DFT results

According to r²SCAN+rVV10, a surface Ta atom (bonded to 10 Ta, and to F of the adsorbate; 0.1 Å above the adsorbate-free surface's top heavy atom; one of 5 alike) beside reacted NF3 (split into N (on Ta) and 3 × F (on Ta)) on adsorbate-free Ta (110) facet (at a coverage of 0.81/nm²) (remark: other products may be lower) has a shortest Ta–Ta bond length of 2.75 Å, a largest bond length d(Ta–Ta) of 3.44 Å and a r(Ta_surf–F_ads) of 2.09 Å.